With HSEsol, we obtain for a nanosheet of trigonal chromium selenide bromide (space group P3m1) (3 layers) a total magnetic moment per atom of 1.00 μB/atom.
With hybrid DFT (HSE06), we obtain for the (10$\bar{1}$1) surface plane of hexagonal Co$_5$Ge$_3$ (space group P6$_3$/mcm) (7.4 Å film) a total magnetic moment per atom of 1.00 μB/atom.
Calculations on rhombohedral Ni$_2$Cu$_4$Al (space group R3m) with DFT (LDA) yield a total magnetic moment per atom of 0.03 μB/atom.
Calculations on triclinic FeCo$_2$Pd$_2$ (space group P$\bar{1}$) with SOGGA yield a total magnetic moment per atom of 1.37 μB/atom.
Calculations on a thin (100)-oriented layer of iron digermanide (about 9 Å thick, with Sn for the outermost Ge) with DFT (r2SCAN) yield a total magnetic moment per atom of 0.67 μB/atom.
With PBEsol+SOC, we obtain for tetragonal potassium manganese chloride (space group P4/mbm) (remark: not the ground state) a total magnetic moment per atom of 1.00 μB/atom.
With DFT-PBEsol, we obtain for the (10-10) surface of NiRhF6 (space group R-3) (5.7 Å film) a total magnetic moment per atom of 0.37 μB/atom.
Calculations on the (100) surface plane of orthorhombic Mg$_2$MnSe$_3$ (space group Imm2) (6.3 Å film) with hybrid DFT (HSE06) (remark: not the ground state) yield a total magnetic moment per atom of 0.83 μB/atom.
Calculations on the (10-10) surface of Mn2ZnC (space group P63/mmc) (12.2 Å film) with hybrid DFT (HSE06) yield a total magnetic moment per atom of 1.53 μB/atom.
Calculations on tetragonal CdCoOS (space group P4/nmm) with HISS yield a total magnetic moment per atom of 0.71 μB/atom.
Calculations on the (111) surface of CoPt3 (space group Pm-3m) (4.4 Å film) with DFT-PBEsol yield a total magnetic moment per atom of 0.74 μB/atom.
With hybrid DFT (HSE06), we obtain for a (0001) film of Ru2Co5 (about 14 Å thick ({111} on the underlying cubic axes), with Ir for the outermost Ru) a total magnetic moment per atom of 1.59 μB/atom.
Calculations on CuSiO3 (space group Pmma) with LDA+U (remark: not the ground state) yield a total magnetic moment per atom of 0.20 μB/atom.
Calculations on rhombohedral Ag$_2$RuBr$_6$ (space group R$\bar{3}$) with DFT (LDA) yield a total magnetic moment per atom of 0.22 μB/atom.
With DFT-PBEsol, we obtain for the (11$\bar{2}$0) surface plane of rhombohedral potassium hexafluoroosmate(V) (space group R$\bar{3}$) (7.5 Å film) a total magnetic moment per atom of 0.38 μB/atom.
With DFT-PBEsol, we obtain for orthorhombic CoNi$_3$Au$_2$Cu$_2$N$_2$ (space group Fmmm) a total magnetic moment per atom of 0.14 μB/atom.
With hybrid DFT (HSE06), we obtain for FeSeO4 (space group Pmn21) (remark: not the ground state) a total magnetic moment per atom of 0.67 μB/atom.
With hybrid DFT (HSE06), we obtain for monoclinic HfCrS$_2$Te$_2$ (space group P2/m) a total magnetic moment per atom of 0.44 μB/atom.
With HISS, we obtain for the (101) surface plane of tetragonal TiAu$_2$ (space group I4/mmm) (9.5 Å film) a total magnetic moment per atom of 0.49 μB/atom.
Calculations on the (100) surface plane of monoclinic Co$_4$Ni$_8$Cu (space group C2/m) (3.9 Å film) with DFT-PBEsol yield a total magnetic moment per atom of 1.03 μB/atom.
Calculations on Fe2Co3 (space group R-3m) with DFT-PBEsol (remark: not the ground state) yield a total magnetic moment per atom of 1.70 μB/atom.
With HISS, we obtain for the (11$\bar{2}$0) surface plane of rhombohedral AgCuF$_6$ (space group R$\bar{3}$) (13.1 Å film) a total magnetic moment per atom of 0.00 μB/atom.
With DFT (r2SCAN), we obtain for the (110) surface of Ir3Co4Pt (space group P4mm) (7.5 Å film) a total magnetic moment per atom of 1.34 μB/atom.
Calculations on the (110) surface plane of tetragonal Co$_3$Pt$_4$Cu (space group P4/mmm) (3.8 Å film) with DFT-PBEsol yield a total magnetic moment per atom of 0.99 μB/atom.